Simulation summary

With DFT-PBE, we obtain for BeZnSeTe in P3m1 (+1.5% biaxial strain in the (0001) plane, other dimensions held) (remark: doubtful) a mean electronic relative permittivity of 7.293.
Calculations on CaZnO$_2$ in P3m1, no. 156 (ε$_{biax}$ = -3% in the (11$\bar{2}$0) plane) with DFT-r2SCAN yield a mean electronic relative permittivity of 3.803 and a long-wavelength refractive index (mean over directions) of 1.950.